Computed values

SiMe4 adsorbed on chlorinated monoclinic HfO2(-111), with 2.3 terminal Cl and 6.9 bridging Cl per nm², 0.76 intact molecules per nm²
functional: r2SCAN+rVV10
deformation energy of the surface: 0.00 eV
deformation energy of the adsorbate: 0.00 eV
interaction energy of the deformed adsorbate and surface: -0.36 eV
nonlocal dispersion term of the adsorption energy: -0.27 eV

the gas-phase reaction BF3 + NH3 → BF2(NH2) + HF
functional: PBE0-D3(BJ)
remark: not checked against measurements
reaction enthalpy at 298 K: 18.1 kJ/mol
reaction entropy at 298 K and 1 bar: -2 J/(mol K)